Relaxed structures from a DFT study of a Si dangling bond (backed by one Ge, one O and one Si) near the interface of HfO2/SiO2 on Si0.5Ge0.5(001) strained to Si

They can include metastable forms and reference structures, such as a clean host or a free molecule. Learned potentials proposed many of the starting structures, and made any amorphous part.

A reaction's end (Ge40H6Hf33O130Si82), relaxed in r2SCAN:
291
Lattice="10.8885 0 0 0 10.8885 0 1.0953 -0.3708 38.3968" pbc="T T T"
O 2.843 2.736 0.009
O 8.305 8.117 0.057
Si 9.458 9.26 0.144
Si 4.031 3.848 0.166
Si 1.965 7.042 0.246
Si 4.029 9.424 0.248
Si 1.589 1.729 0.273
Si 7.207 6.958 0.349
Si 7.482 1.799 0.432
Si 9.114 3.608 0.442
Si 0.198 8.097 1.445
Si 2.822 0.082 1.505
Si 5.642 2.738 1.547
Ge 5.598 8.211 1.543
Si 8.473 0.033 1.575
Si 3.023 5.478 1.581
Ge 0.068 2.786 1.681
Si 8.302 5.402 1.685
Si 4.248 1.371 2.917
Si 9.755 6.781 2.943
Ge 1.532 9.505 2.895
Ge 1.547 4.187 2.983
Ge 4.311 6.827 3.038
Ge 7.012 9.593 2.95
Ge 9.745 1.309 3.115
Ge 6.923 4.08 3.07
Si 2.91 2.736 4.311
Si 8.38 8.161 4.302
Si 5.578 0.015 4.351
Si 8.352 2.726 4.424
Si 0.165 5.482 4.414
Si 2.916 8.214 4.363
Ge 5.629 5.473 4.505
Ge 0.25 10.83 4.46
Ge 6.973 1.35 5.768
Ge 1.609 1.402 5.811
Ge 4.183 4.08 5.808
Si 9.716 4.089 5.796
Ge 1.565 6.838 5.767
Ge 7.061 6.867 5.831
Si 4.267 9.543 5.782
Ge 9.668 9.494 5.799
Si 2.948 0.013 7.199
Si 8.348 0.017 7.18
Ge 5.612 2.73 7.193
Si 11.053 2.726 7.192
Si 8.391 5.444 7.204
Si 2.896 5.495 7.202
Si 5.611 8.191 7.197
Ge 11.069 8.156 7.221
Ge 4.264 1.376 8.64
Si 9.692 1.359 8.573
Ge 1.55 4.107 8.579
Ge 6.994 4.108 8.608
Si 4.27 6.811 8.588
Ge 7.017 9.537 8.591
Ge 1.564 9.556 8.609
Ge 9.694 6.8 8.655
Ge 5.675 0.022 10.043
Si 11.001 -0.017 9.971
Si 8.341 2.697 9.976
Si 2.942 2.807 9.999
Si 5.594 5.451 9.999
Si 2.944 8.172 9.98
Si 8.355 8.196 10.039
Ge 11.079 5.434 10.065
Ge 1.544 1.371 11.243
Ge 9.622 4.065 11.415
Ge 6.97 6.806 11.396
Ge 1.59 6.854 11.43
Ge 4.297 9.515 11.415
Si 9.683 9.542 11.45
Ge 7.035 1.39 11.504
Si 4.297 4.117 11.453
Si 2.922 0.086 12.65
Ge 11.045 2.64 12.713
Si 2.973 5.512 12.825
Si 8.3 5.465 12.823
Si 11.056 8.189 12.808
Si 8.336 -0.05 12.919
Si 5.622 2.747 12.882
Ge 5.666 8.171 12.915
Ge 1.55 4.075 14.021
Ge 1.615 9.609 14.045
Si 4.242 1.313 14.159
Si 9.693 6.82 14.168
Ge 9.743 1.287 14.263
Ge 6.964 4.121 14.32
Ge 4.205 6.877 14.383
Ge 7.03 9.523 14.481
Si 2.639 2.51 15.376
Si 10.898 5.222 15.355
Si 0.544 0.191 15.523
Si 8.701 2.978 15.5
Si 3.264 8.79 15.535
Si 5.053 10.44 15.521
Si 5.84 5.771 15.659
Si 8.259 7.832 15.771
O 1.566 1.401 15.926
O 9.815 4.108 15.957
O 7.053 6.779 16.082
H 0.761 5.872 16.451
O 3.1 3.301 16.722
O 8.168 2.213 16.839
H 5.291 0.033 16.913
O 11.209 10.273 16.935
O 2.497 8.682 17.011
O 5.127 5.42 17.077
O 8.951 8.062 17.252
Si 1.297 9.368 17.885
Si 7.877 2.724 18.346
Si 2.616 3.364 18.267
O 6.498 3.566 18.252
O 10.055 5.898 18.326
O 1.093 3.967 18.377
Si 5.325 4.653 18.475
Si 9.811 7.489 18.516
O 11.247 8.234 18.554
O 9.257 3.458 18.826
O 2.699 1.88 18.879
O 3.839 4.196 18.967
Si 10.534 4.48 18.971
O 1.98 10.247 19.058
O 7.47 1.5 19.294
O 5.946 5.587 19.643
Si 2.094 0.762 19.862
O 9.024 7.742 19.944
O 0.597 1.296 20.227
O 6.696 10.074 20.311
O 10.768 4.724 20.542
Si 7.561 0.549 20.583
O 9.158 0.265 20.762
Si 6.415 5.192 21.145
O 2.967 0.597 21.206
Si 10.416 1.042 21.386
O 7.864 4.535 21.396
Si 9.228 7.995 21.54
Hf 6.031 8.805 21.645
O 5.32 4.153 21.778
O 6.417 6.665 21.847
O 10.405 8.952 21.895
O 7.108 1.215 21.976
O 3.291 5.76 21.992
O 10.056 2.423 22.233
Hf 9.752 4.472 22.152
O 4.178 8.236 22.207
O 9.352 6.585 22.395
O 7.894 8.578 22.377
O 2.88 3.148 22.504
Si 3.921 4.368 22.528
O 1.581 7.695 22.477
O 11.065 0.282 22.665
Si 3.046 7.188 22.697
O 5.423 10.283 22.904
Hf 3.178 1.039 23.122
Hf 0.721 9.234 23.445
O 11.323 4.82 23.471
O 2.611 9.958 23.613
Hf 7.619 6.645 23.662
Hf 6.609 0.856 23.865
O 4.934 1.965 23.912
O 1.616 1.815 24.062
O 6.504 5.017 24.148
O 3.871 4.606 24.184
Hf 10.462 1.543 24.288
O 8.437 1.988 24.335
O 8.892 4.872 24.275
O 3.38 7.212 24.372
O 5.914 7.625 24.367
Hf 1.874 3.831 24.502
Hf 4.468 9.199 24.452
O 11.493 7.83 24.983
Hf 10.462 6.034 25.064
O 8.765 7.458 25.117
O 10.662 10.602 25.058
O 6.25 10.154 25.219
Hf 7.534 3.613 25.339
Hf 5.073 5.931 25.312
O 3.746 0.341 25.38
O 11.028 3.079 25.585
O 1.412 5.484 25.794
O 6.611 1.677 25.874
Hf 4.573 2.206 26.049
O 2.746 3.013 26.227
O 5.618 4.017 26.257
Hf 2.188 7.321 26.334
O 3.746 8.777 26.353
O 6.732 6.276 26.652
O 3.793 6.03 26.834
O 9.821 5.997 26.938
O 8.632 9.77 26.852
Hf 6.849 -0.243 27.084
Hf 8.33 7.588 27.114
Hf 10.552 10.423 27.112
O 1.485 0.778 27.172
O 8.025 3.762 27.232
O 1.31 9.122 27.191
Hf 3.05 10.477 27.228
O 9.951 1.455 27.354
Hf 0.969 2.718 27.486
O 4.719 0.893 27.677
O 6.519 8.82 27.883
Hf 6.54 4.92 28.222
O 1.975 6.906 28.393
O 10.003 7.945 28.35
O 7.295 1.135 28.517
O 10.418 3.916 28.528
O 2.27 3.798 28.645
Hf 8.905 2.498 28.699
O 4.935 3.672 28.781
Hf 3.41 5.476 28.818
O 8.055 6.172 28.878
Hf 9.988 5.857 29.082
O 5.256 6.396 29.177
O 2.81 9.713 29.187
O 10.65 10.336 29.194
Hf 0.866 8.513 29.3
Hf 5.625 1.879 29.531
O 0.953 1.873 29.663
O 7.328 3.47 29.73
Hf 5.797 8.337 29.719
O 5.437 10.492 29.985
O 3.754 1.509 30.22
O 11.11 6.939 30.44
Hf 2.384 2.975 30.527
O 9.308 1.881 30.594
O 2.938 5.121 30.704
O 7.431 8.227 30.671
Hf 3.629 10.365 30.844
Hf 10.926 0.495 30.902
O 9.566 4.672 31.065
O 4.453 8.487 31.236
O 0.957 9.371 31.204
O 5.881 2.493 31.566
Hf 7.961 3.237 31.718
O 1.958 0.884 31.919
O 1.087 3.7 31.974
Si 7.76 8.398 32.244
Si 10.609 4.512 32.281
O 3.535 3.388 32.391
O 7.095 4.909 32.404
O 9.222 7.845 32.508
Hf 11.216 7.879 32.469
O 9.913 0.087 32.597
O 2.433 7.227 32.596
O 7.495 9.939 32.645
Si 4.856 2.595 32.837
Hf 2.552 5.201 32.782
O 11.268 5.822 32.947
O 7.838 1.698 32.95
O 6.556 7.57 33.046
O 3.188 9.839 32.999
Si 8.442 0.24 33.244
O 4.274 1.11 33.199
Si 2.753 0.48 33.304
O 4.753 5.96 33.275
Hf 4.101 7.979 33.31
O 9.791 3.585 33.377
Si 6.405 5.934 33.409
O 5.459 3.309 34.174
O 11.217 8.72 34.267
H 5.641 9.619 34.46
O 1.937 0.779 34.628
O 2.46 5.186 34.745
O 7.204 5.838 34.83
O 8.287 0.061 34.869
Si 10.004 3.433 35.039
H 5.203 9.368 35.018
O 3.425 7.606 35.152
O 11.525 2.878 35.394
O 8.803 2.511 35.57
O 9.664 4.915 35.575
O 9.272 7.467 35.571
O 3.505 2.531 35.653
Si 5.131 2.789 35.702
Si 10.774 8.131 35.695
O 6.213 1.556 35.832
Si 1.973 1.95 35.76
Si 8.51 6.053 35.786
Si 2.452 6.437 35.767
Si 7.829 1.241 35.874
O 11.832 6.962 36.053
O 10.837 9.205 36.946
O 5.465 3.782 36.956
O 1.884 1.245 37.217
O 2.877 5.871 37.234
O 7.905 5.955 37.291
O 8.159 0.78 37.377
H 5.737 9.611 37.41
H 10.684 3.654 37.505
O 4.008 7.935 38.21

A reaction's end (Ge40H6Hf33O130Si82), relaxed in r2SCAN:
291
Lattice="10.8885 0 0 0 10.8885 0 1.0953 -0.3708 38.3968" pbc="T T T"
O 2.859 2.709 0.005
O 8.264 8.145 0.051
Si 4.028 3.841 0.173
Si 3.943 9.348 0.182
Si 9.442 9.263 0.151
Si 1.588 1.722 0.269
Si 1.876 6.959 0.267
Si 7.202 6.953 0.344
Si 7.539 1.859 0.433
Si 9.154 3.652 0.45
H 5.524 0.094 0.705
Si 2.809 0.054 1.476
Si 5.659 2.752 1.546
Si 0.152 8.07 1.464
Ge 5.554 8.184 1.505
Si 8.468 0.048 1.576
Si 2.993 5.442 1.598
Ge 0.078 2.779 1.69
Si 8.3 5.416 1.701
Si 4.237 1.364 2.896
Ge 1.517 9.492 2.881
Ge 6.983 9.576 2.919
Ge 1.536 4.166 3.013
Ge 4.288 6.816 3.028
Si 9.729 6.781 2.977
Ge 9.741 1.306 3.12
Ge 6.918 4.088 3.078
Si 5.564 0.006 4.335
Si 2.907 2.716 4.318
Si 8.348 8.166 4.308
Si 8.345 2.725 4.426
Si 0.152 5.474 4.428
Si 2.902 8.207 4.357
Ge 5.613 5.475 4.504
Ge 0.245 10.82 4.457
Ge 6.961 1.34 5.757
Ge 1.601 1.387 5.816
Ge 4.176 4.072 5.807
Si 9.704 4.082 5.806
Ge 1.556 6.833 5.77
Ge 7.041 6.866 5.838
Si 4.254 9.538 5.775
Ge 9.654 9.493 5.795
Si 2.94 0.002 7.202
Si 8.337 0.015 7.178
Ge 5.605 2.721 7.189
Si 11.046 2.717 7.194
Si 8.377 5.441 7.206
Si 2.888 5.487 7.201
Si 5.595 8.189 7.2
Ge 11.055 8.152 7.218
Ge 4.255 1.37 8.639
Si 9.682 1.354 8.575
Ge 1.542 4.101 8.579
Ge 6.984 4.101 8.608
Si 4.258 6.805 8.59
Ge 1.552 9.548 8.609
Ge 7.007 9.534 8.59
Ge 9.683 6.795 8.655
Ge 5.667 0.019 10.043
Si 10.992 -0.022 9.971
Si 8.333 2.692 9.978
Si 2.935 2.801 9.999
Si 5.585 5.446 9.999
Si 2.933 8.166 9.981
Si 8.345 8.193 10.039
Ge 11.07 5.43 10.064
Ge 1.536 1.365 11.242
Ge 9.614 4.061 11.416
Ge 1.581 6.848 11.432
Ge 6.962 6.801 11.395
Ge 4.288 9.51 11.414
Ge 7.027 1.386 11.505
Si 4.289 4.112 11.453
Si 9.675 9.537 11.45
Si 2.914 0.082 12.65
Ge 11.038 2.636 12.713
Si 2.966 5.507 12.826
Si 8.293 5.462 12.823
Si 11.048 8.186 12.808
Si 8.33 -0.053 12.92
Si 5.615 2.744 12.882
Ge 5.659 8.167 12.914
Ge 1.544 4.071 14.022
Ge 1.608 9.606 14.045
Si 4.236 1.309 14.158
Si 9.686 6.816 14.168
Ge 9.737 1.284 14.264
Ge 6.958 4.118 14.321
Ge 4.199 6.873 14.383
Ge 7.024 9.519 14.481
Si 2.634 2.508 15.376
Si 10.892 5.22 15.355
Si 0.539 0.189 15.524
Si 8.696 2.976 15.501
Si 3.259 8.787 15.535
Si 5.046 10.436 15.52
Si 5.835 5.768 15.659
Si 8.254 7.829 15.771
O 1.561 1.399 15.927
O 9.809 4.106 15.958
O 7.048 6.777 16.083
H 0.755 5.871 16.449
O 3.099 3.298 16.721
O 8.165 2.211 16.841
H 5.284 0.031 16.912
O 11.205 10.273 16.938
O 2.494 8.681 17.012
O 5.123 5.418 17.078
O 8.947 8.059 17.252
Si 1.295 9.368 17.886
Si 7.876 2.724 18.348
Si 2.616 3.363 18.267
O 6.497 3.566 18.254
O 10.053 5.898 18.328
O 1.092 3.965 18.375
Si 5.324 4.653 18.476
Si 9.809 7.489 18.516
O 11.244 8.234 18.555
O 9.257 3.457 18.826
O 2.699 1.879 18.88
O 3.837 4.195 18.968
Si 10.534 4.48 18.97
O 1.979 10.246 19.06
O 7.469 1.502 19.299
O 5.945 5.589 19.643
Si 2.095 0.762 19.863
O 9.024 7.742 19.945
O 0.599 1.296 20.229
O 6.697 10.076 20.315
O 10.77 4.723 20.541
Si 7.562 0.55 20.587
O 9.16 0.266 20.763
Si 6.419 5.194 21.144
O 2.968 0.597 21.208
Si 10.417 1.043 21.387
O 7.867 4.538 21.395
Si 9.232 7.997 21.54
Hf 6.034 8.806 21.648
O 5.324 4.155 21.779
O 6.421 6.667 21.847
O 10.41 8.953 21.894
O 7.112 1.215 21.98
O 3.295 5.763 21.993
O 10.058 2.425 22.234
Hf 9.755 4.473 22.151
O 4.181 8.239 22.206
O 9.357 6.586 22.395
O 7.898 8.58 22.379
O 2.886 3.15 22.505
Si 3.926 4.371 22.528
O 1.585 7.697 22.48
O 11.064 0.283 22.667
Si 3.05 7.19 22.698
O 5.425 10.286 22.909
Hf 3.185 1.04 23.122
Hf 0.725 9.237 23.446
O 11.328 4.82 23.471
O 2.615 9.961 23.616
Hf 7.623 6.647 23.661
Hf 6.614 0.856 23.87
O 4.94 1.967 23.917
O 1.622 1.815 24.06
O 6.508 5.019 24.146
O 3.875 4.61 24.184
Hf 10.468 1.543 24.29
O 8.442 1.989 24.338
O 8.897 4.874 24.275
O 3.384 7.216 24.373
O 5.918 7.627 24.365
Hf 1.88 3.832 24.5
Hf 4.472 9.202 24.457
O 11.499 7.834 24.986
Hf 10.468 6.038 25.06
O 8.77 7.462 25.114
O 10.67 10.604 25.063
O 6.255 10.154 25.224
Hf 7.539 3.615 25.339
Hf 5.078 5.934 25.31
O 3.752 0.341 25.385
O 11.035 3.079 25.586
O 1.417 5.486 25.792
O 6.618 1.678 25.879
Hf 4.58 2.205 26.053
O 2.753 3.014 26.225
O 5.625 4.02 26.257
Hf 2.192 7.323 26.335
O 3.753 8.777 26.359
O 6.738 6.279 26.648
O 3.797 6.032 26.833
O 9.826 6.001 26.933
O 8.638 9.776 26.851
Hf 6.853 -0.241 27.09
Hf 8.336 7.593 27.11
Hf 10.559 10.422 27.116
O 1.493 0.778 27.175
O 8.034 3.764 27.231
O 1.319 9.124 27.196
Hf 3.057 10.477 27.234
O 9.962 1.456 27.36
Hf 0.978 2.719 27.484
O 4.73 0.89 27.681
O 6.534 8.818 27.89
Hf 6.547 4.921 28.217
O 10.012 7.953 28.344
O 1.979 6.906 28.396
O 7.306 1.136 28.522
O 10.43 3.918 28.523
O 2.281 3.798 28.642
Hf 8.916 2.502 28.701
O 4.944 3.667 28.777
Hf 3.416 5.479 28.815
O 8.061 6.179 28.872
Hf 9.994 5.861 29.075
O 5.263 6.391 29.173
O 2.812 9.72 29.196
O 10.66 10.339 29.202
Hf 0.873 8.517 29.305
Hf 5.638 1.884 29.534
O 0.972 1.871 29.669
O 7.337 3.475 29.729
Hf 5.805 8.329 29.723
O 5.45 10.482 29.99
O 3.771 1.505 30.225
O 11.106 6.945 30.439
Hf 2.405 2.973 30.52
O 9.325 1.892 30.595
O 2.956 5.118 30.704
O 7.421 8.205 30.703
Hf 10.942 0.497 30.907
Hf 3.647 10.359 30.852
O 9.573 4.682 31.042
O 4.445 8.47 31.227
O 0.961 9.366 31.214
O 5.886 2.515 31.567
Hf 7.968 3.252 31.717
O 1.987 0.856 31.927
O 1.095 3.7 31.955
Si 10.617 4.517 32.255
Si 7.748 8.405 32.272
O 3.537 3.381 32.4
O 7.113 4.933 32.401
O 9.209 7.843 32.535
Hf 11.201 7.879 32.473
O 9.919 0.095 32.595
O 2.43 7.22 32.596
O 7.501 9.951 32.649
Si 4.868 2.603 32.844
Hf 2.551 5.189 32.777
O 7.842 1.706 32.937
O 11.273 5.821 32.933
O 3.248 9.837 33.036
O 6.537 7.593 33.089
Si 8.448 0.252 33.242
O 4.299 1.116 33.21
Si 2.785 0.477 33.317
O 9.8 3.593 33.349
O 4.76 5.943 33.269
Hf 4.088 7.951 33.305
Si 6.411 5.939 33.418
O 5.474 3.314 34.183
O 11.224 8.73 34.266
O 1.953 0.781 34.63
O 2.457 5.181 34.737
O 7.221 5.838 34.832
O 8.312 0.093 34.868
Si 10.022 3.458 35.012
O 3.452 7.579 35.162
O 11.533 2.883 35.375
O 8.792 2.571 35.523
O 9.706 4.945 35.542
O 9.28 7.483 35.575
O 3.516 2.534 35.654
Si 5.142 2.797 35.713
Si 10.784 8.143 35.697
Si 1.981 1.958 35.756
Si 8.532 6.059 35.779
Si 2.457 6.421 35.773
Si 7.859 1.284 35.861
O 6.238 1.574 35.86
O 11.845 6.976 36.047
O 5.458 3.795 36.966
O 10.845 9.207 36.956
O 1.876 1.262 37.215
O 2.829 5.807 37.237
O 7.939 5.928 37.285
H 5.541 9.426 37.255
O 8.273 0.86 37.352
H 10.718 3.705 37.513
O 3.885 7.873 38.252
H 6.815 -0.357 38.384

A reaction's end (Ge40H6Hf33O130Si82), relaxed in r2SCAN:
291
Lattice="10.8885 0 0 0 10.8885 0 1.0953 -0.3708 38.3968" pbc="T T T"
O 2.843 2.736 0.009
O 8.305 8.117 0.057
Si 9.458 9.261 0.145
Si 4.031 3.848 0.166
Si 1.965 7.042 0.246
Si 4.029 9.424 0.248
Si 1.589 1.73 0.273
Si 7.207 6.958 0.349
Si 7.482 1.799 0.433
Si 9.113 3.609 0.443
Si 0.198 8.097 1.445
Si 2.822 0.082 1.505
Si 5.642 2.738 1.548
Ge 5.598 8.211 1.543
Si 8.473 0.034 1.575
Si 3.022 5.478 1.581
Ge 0.068 2.787 1.681
Si 8.302 5.402 1.686
Si 4.248 1.371 2.917
Si 9.755 6.781 2.943
Ge 1.532 9.505 2.895
Ge 1.547 4.187 2.984
Ge 4.311 6.827 3.038
Ge 7.012 9.593 2.95
Ge 9.746 1.309 3.115
Ge 6.923 4.079 3.071
Si 2.91 2.736 4.312
Si 8.38 8.161 4.302
Si 5.578 0.015 4.351
Si 8.352 2.725 4.425
Si 0.165 5.481 4.414
Si 2.916 8.213 4.364
Ge 5.629 5.473 4.505
Ge 0.25 10.83 4.46
Ge 6.973 1.349 5.768
Ge 1.609 1.401 5.811
Ge 4.183 4.08 5.808
Si 9.716 4.089 5.797
Ge 1.565 6.838 5.767
Ge 7.062 6.867 5.832
Si 4.267 9.543 5.782
Ge 9.668 9.494 5.799
Si 2.948 0.013 7.2
Si 8.348 0.017 7.18
Ge 5.612 2.729 7.193
Si 11.053 2.725 7.193
Si 8.391 5.444 7.204
Si 2.896 5.494 7.202
Si 5.612 8.191 7.197
Ge 11.069 8.156 7.222
Ge 4.264 1.375 8.64
Si 9.692 1.359 8.574
Ge 1.55 4.106 8.579
Ge 6.994 4.108 8.608
Si 4.27 6.811 8.589
Ge 7.017 9.537 8.591
Ge 1.564 9.556 8.609
Ge 9.694 6.799 8.656
Ge 5.675 0.021 10.043
Si 11.001 -0.018 9.971
Si 8.341 2.696 9.977
Si 2.942 2.806 10
Si 5.594 5.451 9.999
Si 2.944 8.172 9.98
Si 8.355 8.196 10.039
Ge 11.079 5.434 10.065
Ge 1.544 1.37 11.243
Ge 9.622 4.065 11.415
Ge 6.97 6.806 11.396
Ge 1.59 6.853 11.431
Ge 4.297 9.514 11.415
Si 9.684 9.541 11.45
Ge 7.035 1.389 11.504
Si 4.297 4.116 11.453
Si 2.922 0.086 12.65
Ge 11.045 2.639 12.713
Si 2.973 5.511 12.826
Si 8.301 5.465 12.823
Si 11.056 8.188 12.808
Si 8.337 -0.05 12.92
Si 5.622 2.746 12.882
Ge 5.666 8.17 12.915
Ge 1.55 4.074 14.022
Ge 1.615 9.608 14.045
Si 4.243 1.312 14.16
Si 9.693 6.819 14.168
Ge 9.743 1.286 14.263
Ge 6.964 4.12 14.32
Ge 4.205 6.876 14.383
Ge 7.03 9.522 14.481
Si 2.639 2.51 15.376
Si 10.898 5.222 15.355
Si 0.544 0.19 15.523
Si 8.701 2.978 15.5
Si 3.265 8.789 15.536
Si 5.053 10.439 15.521
Si 5.841 5.77 15.659
Si 8.259 7.831 15.771
O 1.566 1.4 15.926
O 9.815 4.108 15.957
O 7.053 6.778 16.082
H 0.761 5.872 16.451
O 3.1 3.301 16.722
O 8.168 2.213 16.839
H 5.291 0.033 16.913
O 11.209 10.272 16.936
O 2.498 8.681 17.012
O 5.127 5.418 17.077
O 8.951 8.061 17.252
Si 1.298 9.367 17.885
Si 7.877 2.723 18.347
Si 2.616 3.363 18.268
O 6.497 3.563 18.253
O 10.054 5.898 18.326
O 1.092 3.966 18.377
Si 5.325 4.652 18.476
Si 9.811 7.489 18.516
O 11.247 8.233 18.554
O 9.257 3.457 18.826
O 2.699 1.879 18.879
O 3.838 4.196 18.967
Si 10.534 4.479 18.971
O 1.98 10.246 19.058
O 7.472 1.498 19.293
O 5.946 5.587 19.643
Si 2.094 0.762 19.862
O 9.024 7.741 19.944
O 0.597 1.294 20.226
O 6.696 10.073 20.311
O 10.768 4.723 20.542
Si 7.561 0.548 20.583
O 9.158 0.264 20.763
Si 6.415 5.191 21.145
O 2.966 0.596 21.206
Si 10.416 1.041 21.386
O 7.863 4.534 21.396
Si 9.228 7.995 21.54
Hf 6.031 8.804 21.644
O 5.319 4.153 21.778
O 6.417 6.664 21.847
O 10.405 8.952 21.895
O 7.107 1.215 21.975
O 3.29 5.76 21.992
O 10.056 2.423 22.232
Hf 9.752 4.471 22.152
O 4.178 8.235 22.207
O 9.352 6.584 22.395
O 7.894 8.578 22.377
O 2.88 3.148 22.504
Si 3.921 4.368 22.528
O 1.581 7.695 22.477
O 11.066 0.282 22.665
Si 3.046 7.187 22.697
O 5.423 10.283 22.904
Hf 3.178 1.039 23.122
Hf 0.721 9.234 23.445
O 11.323 4.82 23.471
O 2.611 9.958 23.613
Hf 7.618 6.645 23.662
Hf 6.609 0.856 23.864
O 4.934 1.965 23.912
O 1.616 1.815 24.062
O 6.504 5.017 24.147
O 3.871 4.606 24.184
Hf 10.462 1.543 24.288
O 8.437 1.988 24.334
O 8.892 4.871 24.275
O 3.38 7.212 24.372
O 5.914 7.625 24.366
Hf 1.874 3.831 24.501
Hf 4.468 9.199 24.452
O 11.493 7.83 24.983
Hf 10.461 6.035 25.064
O 8.765 7.458 25.116
O 10.662 10.602 25.058
O 6.25 10.154 25.219
Hf 7.534 3.613 25.339
Hf 5.073 5.931 25.311
O 3.746 0.341 25.379
O 11.028 3.079 25.585
O 1.412 5.484 25.794
O 6.611 1.677 25.874
Hf 4.573 2.206 26.048
O 2.746 3.013 26.227
O 5.618 4.017 26.257
Hf 2.187 7.321 26.334
O 3.746 8.777 26.353
O 6.731 6.277 26.652
O 3.793 6.03 26.834
O 9.821 5.998 26.937
O 8.632 9.77 26.851
Hf 6.849 -0.243 27.084
Hf 8.33 7.588 27.113
Hf 10.552 10.423 27.112
O 1.484 0.778 27.172
O 8.025 3.762 27.232
O 1.31 9.122 27.191
Hf 3.05 10.478 27.227
O 9.951 1.456 27.354
Hf 0.969 2.718 27.486
O 4.718 0.894 27.676
O 6.519 8.821 27.883
Hf 6.54 4.92 28.221
O 10.003 7.945 28.35
O 1.975 6.906 28.392
O 7.294 1.135 28.517
O 10.418 3.917 28.528
O 2.269 3.798 28.645
Hf 8.904 2.499 28.698
O 4.934 3.673 28.781
Hf 3.41 5.476 28.818
O 8.055 6.173 28.877
Hf 9.988 5.858 29.082
O 5.256 6.396 29.177
O 2.81 9.713 29.187
O 10.65 10.337 29.194
Hf 0.866 8.514 29.3
Hf 5.625 1.88 29.531
O 0.953 1.873 29.663
O 7.328 3.47 29.73
Hf 5.797 8.338 29.718
O 5.436 10.492 29.985
O 3.753 1.509 30.22
O 11.11 6.94 30.44
Hf 2.384 2.976 30.527
O 9.308 1.881 30.594
O 2.938 5.122 30.704
O 7.431 8.228 30.671
Hf 3.629 10.366 30.844
Hf 10.926 0.496 30.902
O 9.566 4.673 31.065
O 4.452 8.488 31.236
O 0.958 9.372 31.203
O 5.881 2.493 31.566
Hf 7.961 3.238 31.718
O 1.958 0.885 31.919
O 1.088 3.701 31.974
Si 7.76 8.399 32.244
Si 10.609 4.514 32.281
O 3.536 3.389 32.391
O 7.095 4.909 32.405
O 9.222 7.847 32.508
Hf 11.216 7.88 32.469
O 9.913 0.088 32.597
O 2.433 7.228 32.596
O 7.495 9.941 32.644
Si 4.856 2.596 32.837
Hf 2.552 5.202 32.782
O 11.268 5.823 32.947
O 7.839 1.699 32.95
O 6.557 7.571 33.046
O 3.189 9.841 32.999
Si 8.443 0.24 33.244
O 4.274 1.111 33.2
Si 2.753 0.481 33.304
O 4.754 5.961 33.276
Hf 4.101 7.98 33.31
O 9.791 3.586 33.377
Si 6.405 5.935 33.409
O 5.459 3.31 34.175
O 11.217 8.721 34.267
H 5.639 9.626 34.459
O 1.937 0.78 34.629
O 2.461 5.187 34.745
O 7.205 5.839 34.83
O 8.287 0.062 34.869
Si 10.004 3.434 35.039
H 5.209 9.366 35.019
O 3.425 7.606 35.152
O 11.526 2.879 35.394
O 8.803 2.512 35.569
O 9.665 4.916 35.575
O 9.272 7.468 35.571
O 3.505 2.532 35.654
Si 5.131 2.79 35.702
Si 10.774 8.132 35.695
O 6.213 1.557 35.831
Si 1.973 1.951 35.76
Si 8.51 6.054 35.786
Si 2.452 6.437 35.767
Si 7.829 1.242 35.874
O 11.832 6.962 36.053
O 10.838 9.205 36.946
O 5.465 3.783 36.956
O 1.884 1.245 37.217
O 2.877 5.872 37.234
O 7.905 5.955 37.291
O 8.16 0.781 37.377
H 5.737 9.61 37.409
H 10.682 3.655 37.506
O 4.008 7.935 38.21
